| crystal | symmetry | theory | remark | Ca₃SnO–Sr₃SnO mixing energy (Pm3̄m endmembers as reference) [meV per atom] |
|---|---|---|---|---|
| SnCaSr₂O | P4/mmm | B1WC | doubtful: the cell and its end members may not have kept one structure | 19.85 |